crystal & system & functional & remark & C_Q (e²qQ/h) of ¹¹⁵In [MHz] \\
\hline
amorphous InGaZnO$_4$ with a low mass density of 5.24 g cm⁻³ & In atom (bonded to 5 O; 3.99 Å from the defect) at an O vacancy holding two H (charge +2; as one H on metal and a hydroxyl; the missing O was bonded to 2 In and 2 Zn; nearest metals Zn at 1.9 Å, Zn at 2.0 Å, In at 2.3 Å, In at 2.7 Å and Ga at 3.5 Å) & HSE06 on r2SCAN geometries & such values missed their lab check, which had only other elements; a learned potential made the glass & 298 \\